DFT results

1. tetragonal CdHg₂Zn₂Te₅ [I4̄m2, no. 119]: DFT (r2SCAN) hole mass (harmonic mean over directions) 0.125 m_e
2. orthorhombic YBi₃O₄Se₂ [Amm2, no. 38]: DFT-PBEsol hole mass (harmonic mean over directions) 0.500 m_e, shear modulus (Hill average) 36.93 GPa, Young's modulus (Hill average) 96.77 GPa, highest zone-centre vibration of the computed cell 520.2 cm⁻¹, energy of mixing from Bi2O2Se and Y2O2Se in the I4/mmm structure 7.112 meV/atom, Poisson's ratio (Hill average) 0.310
3. orthorhombic Ba₂PbSrO₄ [Cmmm, no. 65]: DFT (LDA) (remark: doubtful) hole mass (harmonic mean over directions) 0.893 m_e
4. trigonal GeBiTe₃ [P3̄1m, no. 162]: DFT (LDA) (remark: doubtful: the gap is so narrow that the bands may be inverted) hole mass (harmonic mean over directions) 0.201 m_e
5. monoclinic BiSeI [P2₁/m, no. 11], atomically thin sheet, 1L nanosheet: DFT (LDA) hole mass (harmonic mean over directions) 0.850 m_e
6. monoclinic FrLiAg₂S₂ [C2/m, no. 12]: WC hole mass (harmonic mean over directions) 0.786 m_e
7. monoclinic MgVI₄ [P2/m, no. 10], atomically thin sheet, N = 2 layers: rVV10 hole mass (harmonic mean over directions) 2.384 m_e, largest spin moment on one atom 2.742 μB
8. monoclinic Ca₄BiSb₃O₁₄ [C2/m, no. 12]: DFT-PBEsol hole mass (harmonic mean over directions) 1.606 m_e, energy of mixing from Ca2Bi2O7 and Ca2Sb2O7 in the Imma structure 10.13 meV/atom